amorphous InGaZnO4 of low density (4.75 g/cm³), Zn atom (bonded to 4 O; 2.66 Å from the defect) at interstitial H (charge -1; as H on metal; nearest metals Zn at 1.6 Å, In at 2.5 Å, Zn at 2.7 Å, Zn at 3.0 Å and In at 3.1 Å)
functional: r2SCAN meta-GGA
remark: not checked against measurements; a learned potential made the glass; usually not the lowest form at this charge; includes a lasting rearrangement of the glass; without the cell's charged background, about 0.2 eV higher per unit of positive charge; with the core hole its sign may differ
initial-state Zn 1s binding-energy shift (relative to its element's mean in the defect-free film): -0.15 eV
initial-state Zn 1s binding-energy shift (relative to the same atom without the defect): 0.03 eV

non-crystalline In-Zn oxide of metal composition In:Zn = 1:3, Zn atom (neighbours O at 2.00, 2.01 and 2.02 Å; H at 1.67 Å; nearest metal Zn at 2.80 Å; 1.67 Å from the defect) at interstitial H (charge -1; as H on metal; nearest metals Zn at 1.7 Å, Zn at 1.7 Å, Zn at 2.5 Å, Zn at 2.7 Å and Zn at 2.8 Å)
functional: r2SCAN meta-GGA
remark: not checked against measurements; a learned potential made the glass; usually not the lowest form at this charge; without the cell's charged background, about 0.2 eV higher per unit of positive charge; with the core hole its sign may differ
initial-state Zn 1s binding-energy shift (relative to its element's mean in the defect-free film): 0.34 eV
initial-state Zn 1s binding-energy shift (relative to the same atom without the defect): -0.25 eV

amorphous indium gallium zinc oxide with an atomic ratio of In:Ga:Zn = 1:1:4, Zn atom (bonded to 5 O; 3.96 Å from the defect) at an O vacancy holding one H (charge -1; as H on metal; the missing O was bonded to 1 In and 3 Zn; nearest metals Zn at 1.6 Å, Zn at 1.8 Å, In at 2.0 Å, Zn at 2.1 Å and Zn at 3.5 Å)
functional: r2SCAN meta-GGA
remark: not checked against measurements; a learned potential made the glass; it may ionize in a larger cell; metals trap two of the electrons, and in HSE06 such forms are almost never as stable as charge +1; without the cell's charged background, about 0.2 eV higher per unit of positive charge; with the core hole its sign may differ
initial-state Zn 1s binding-energy shift (relative to its element's mean in the defect-free film): 0.15 eV
initial-state Zn 1s binding-energy shift (relative to the same atom without the defect): -0.12 eV

amorphous indium gallium zinc oxide with an atomic ratio of In:Ga:Zn = 1:1:2, Zn atom (bonded to 4 O; 2.48 Å from the defect) at interstitial H (charge -1; as a hydroxyl; nearest metals Ga at 2.3 Å, Zn at 2.4 Å, Zn at 2.5 Å, Zn at 2.5 Å and In at 3.1 Å)
functional: r2SCAN meta-GGA
remark: not checked against measurements; a learned potential made the glass; it may ionize in a larger cell; metals trap two of the electrons, and in HSE06 such forms are almost never as stable as charge +1; without the cell's charged background, about 0.2 eV higher per unit of positive charge; with the core hole its sign may differ
initial-state Zn 1s binding-energy shift (relative to its element's mean in the defect-free film): 0.02 eV
initial-state Zn 1s binding-energy shift (relative to the same atom without the defect): 0.55 eV

amorphous indium gallium zinc oxide with an atomic ratio of In:Ga:Zn = 5:1:6, Zn atom (bonded to 4 O; 3.46 Å from the defect) at an O vacancy (charge +2; the missing O was bonded to 2 In and 1 Zn; nearest metals Zn at 2.1 Å, In at 2.4 Å, In at 2.4 Å, Zn at 3.0 Å and In at 3.3 Å)
functional: r2SCAN meta-GGA
remark: not checked against measurements; a learned potential made the glass; includes a lasting rearrangement of the glass; without the cell's charged background, about 0.2 eV higher per unit of positive charge; with the core hole its sign may differ
initial-state Zn 1s binding-energy shift (relative to its element's mean in the defect-free film): 0.01 eV
initial-state Zn 1s binding-energy shift (relative to the same atom without the defect): 0.13 eV